Computed values

vacuum-separated HfO₂ (101) slab containing 2 cation planes and constructed from the tetragonal structure (space group P42/nmc), indexed with a = 3.6 Å, b = 3.6 Å, c = 5.2 Å, coverage of 4 H₂O per 45 Å² on each surface by r²SCAN on r²SCAN+rVV10 geometries (remark: not checked against measurements) => total energy of the corresponding bulk phase relative to the bulk m-phase (P21/c) 147.5 meV per cation
free-standing (110) slab of nonpolar orthorhombic (Pbcn) ZrO₂ with 3 cation layers, indices based on a 5.0 × 5.6 × 5.2 Å unit cell, bare surfaces by PBEsol on r²SCAN+rVV10 geometries (remark: not checked against measurements) => total energy of the corresponding bulk phase relative to the bulk m-phase (P21/c) 159.5 meV per cation